DFT results

r2SCAN run on Rb4OsO4 [C2/m] finished: formation energy = -1.41 eV per atom
r2SCAN run on La2Cr2Si2N [C2/m] finished: formation energy = -0.78 eV per atom
r2SCAN+rVV10 run on C8H16Au2N8Ni [C2/m] finished: formation energy = -0.08 eV per atom
r2SCAN run on Sr2RhIr3Si4 [P-4m2] finished: formation energy = -0.90 eV per atom